Calculated properties

Crystal  Space group  System  Functional  Result
TiCoAl  I4mm  [001] axis strained by -1.5%, remaining dimensions unchanged  r2SCAN+rVV10  in-plane ρλ product 12.18 10⁻¹⁶ Ω m²; ρλ along the c-axis 14.15 10⁻¹⁶ Ω m²; E(ε) − E(0) 2.028 meV per atom; stress along the uniaxial loading direction (positive for tension) -3.238 GPa
LaY$_4$Ag  P4/mmm  -  PBEsol  in-plane ρλ product 12.59 10⁻¹⁶ Ω m²; ρλ along the c-axis 20.98 10⁻¹⁶ Ω m²; polycrystalline Poisson's ratio ν (Hill average) 0.298; polycrystalline longitudinal sound velocity 3.553 km/s; transverse elastic wave velocity in the polycrystal 1.907 km/s; Debye temperature from elastic constants 206.2 K